| Crystal | Space group | Functional | Volume [Å³/atom] |
|---|---|---|---|
| CdSn3GeTe3Se2 | P3m1 | r2SCANh | 30 |
| NiRhIn2 | Fm-3m | PBEsol | 16 |
| Ni5Al6O14 | Pmma | r2SCAN | 9 |
| VFeCoBe | F-43m | r2SCAN | 10 |
| NbMoSi | Fmmm | PBEsol | 15 |
| Nb6InSi | P-4 | r2SCAN | 18 |
| MoGaSi | Fdd2 | r2SCAN | 14 |
| BeB2Se4 | I-4 | r2SCAN+rVV10 | 17 |